Simulation summary

Compound & System & Functional & Remark & a$_{iso}$(²⁷Al) [MHz] & ²⁷Al anisotropic hyperfine constant b (A∥ = a + 2b) [MHz] \\
\hline
w-AlN & Ti$_{Al}$ defect, charge -1, spin 1, about C3v symmetry, nucleus: Al with 4 N at 1.83 to 1.90 Å, 3.15 Å from the atom with the most spin, mean of 6 alike & DD-PBE0 on HSE06 geometries & the isotropic part lacks core polarization & 8.39 & 0.66 \\